Calculated properties

r2SCAN+rVV10 run on tetragonal Cu₃AsS₄ (remark: 62% if the elements aren't told apart) finished: share of the equilibrium shape on its main form of face = 49 %